Calculated properties

formula  space group  case  functional  remark  result
MgLa2Y (100) surface  I-4m2, No. 119  7.4 Å film  r²SCAN  -  surface energy 0.81 J m-2
Na3POS3 (sodium trithiophosphate)  Cmc21, No. 36  Se substitutional on O, 1 in 4  sX-LDA  -  calculated maximum gap around the Fermi energy 2.705 eV; calculated HOMO-LUMO gap 2.705 eV
Nb6PtGe  Pm-3, No. 200  -  r²SCAN  -  a-axis lattice constant 5.161 angstrom
4Hc-tantalum(IV) selenide  -  W substitutional on Ta (site 1 of 2), 1 in 12  r²SCAN  -  electronic density of states near the Fermi level (within about 0.4 eV) 0.618 states/eV per atom
CaMnCl4  P2/m, No. 10  -  BEEF-vdW  doubtful  hole effective mass (harmonic mean over directions) 2.061 m₀
CaMg3O8  R-3, No. 148  -  r2SCAN+rVV10  doubtful: it includes the strain energy of another functional's geometry  heat of formation -2.03 eV per atom
Li2AgTlCl6  R3  Ge substituting for Tl, 1 in 4  PBEsol  -  substitution energy E_sub 0.03 eV
Ta3Ru2Al  P4/mmm, No. 123  neutral missing Ta atom (next to 4 Al, 4 Ru and 4 Ta), 24-atom cell  HSE06  -  electronic density of states near the Fermi level (within about 0.4 eV) 0.468 states/eV per atom
FeCoZn  -  (110) film, about 10 Å thick  HSE06  -  calculated bandgap 0.00 eV
Hf3TiS4Se4  Pm, No. 6  sheet, 1 layer  HSE06+D3  -  electron affinity χ 5.14 eV
FeNi14Si  P4/mmm, No. 123  neutral antisite Si on the Ni sublattice (site 3 of 5), 32-atom cell, from the pure elements  r²SCAN  -  E_f -1.39 eV
Ni6AuAg3Sn2  P3m1, No. 156  -  PBEsol  -  elastic tensor component C44 37.13 GPa; maximum zone-centre phonon frequency ω_max of the modelled cell 300.0 cm-1; ν_VRH 0.344; isotropic aggregate VP 4.477 km s⁻¹; aggregate shear-wave velocity VS 2.183 km s⁻¹; ΘD (elastic) 292.5 K